{"compound": "RbSm2CuSe4", "space_group": "Cmcm, #63", "method": "DFT-PBEsol", "E_f [eV/atom]": -1.51}
{"compound": "MgGa2Si2O8", "space_group": "Cmce, #64", "method": "DFT-r2SCAN", "E_f [eV/atom]": -2.61}
{"compound": "boron sulfide (B2S3)", "space_group": "R-3c, #167", "measured": "B2S3 (phase not stated): formation enthalpy = -240.6 kJ/mol (298 K)", "method": "DFT-r2SCAN", "E_f [eV/atom]": -0.40}
{"compound": "RbPd2Bi2", "space_group": "I4/mmm, #139", "method": "DFT-r2SCAN", "E_f [eV/atom]": -0.34}
{"compound": "TlSCN", "space_group": "Pbcm", "measured": "formation enthalpy = 6.8 kcal/mol (single crystal, 298 K)", "method": "DFT-r2SCAN", "E_f [eV/atom]": -0.01}
{"compound": "ferroelectric KDP (potassium dihydrogen phosphate)", "measured": "KH2PO4 (I-42d): formation enthalpy = -1568.3 kJ/mol (298 K)", "method": "DFT-r2SCAN", "E_f [eV/atom]": -1.97}
{"compound": "Sb2As2S5I2", "space_group": "C2, #5", "method": "r2SCAN+rVV10", "E_f [eV/atom]": -0.25}
{"compound": "CrBe2", "space_group": "P63/mmc, #194", "method": "DFT-r2SCAN", "E_f [eV/atom]": -0.27}
{"compound": "Ba2CaGa", "space_group": "Cmcm, #63", "method": "DFT-PBE", "E_f [eV/atom]": -0.19}
{"compound": "Hg3PoBr4", "space_group": "P1, #1", "method": "r2SCAN+rVV10", "E_f [eV/atom]": -0.44}
{"compound": "NaCa2Pd3H2", "space_group": "P4/mmm, #123", "method": "DFT-r2SCAN", "E_f [eV/atom]": -0.50}
{"compound": "HfIr3B", "space_group": "Pm-3m, #221", "method": "DFT-r2SCAN", "E_f [eV/atom]": -0.63}
{"compound": "BaYbNi2P2", "space_group": "P-3m1", "method": "DFT-r2SCAN", "E_f [eV/atom]": -1.02}
{"compound": "rock salt molybdenum monocarbide", "measured": "MoC (phase not stated): formation enthalpy = -0.04336 eV/atom (298 K)", "method": "DFT-r2SCAN", "E_f [eV/atom]": 0.16}
{"compound": "Cs4HgC16", "space_group": "P-3m1, #164", "method": "DFT-PBEsol", "E_f [eV/atom]": -0.07}
{"compound": "BaPb2Bi2Sb2", "space_group": "R-3m", "method": "r2SCAN+rVV10", "E_f [eV/atom]": -0.42}